DFT results

InGaZnO4 in the amorphous state, O atom (bonded to 3 In; 2.84 Å from the defect) at interstitial H (charge -1; as H on metal; nearest metals In at 1.8 Å, In at 2.2 Å, Zn at 2.4 Å, Ga at 3.1 Å and Ga at 3.3 Å)
functional: LAK on r2SCAN geometries
remark: such values missed their lab check; a learned potential made the glass; usually not the lowest form at this charge; includes a lasting rearrangement of the glass
¹⁷O QCC (C_Q): 3.75 MHz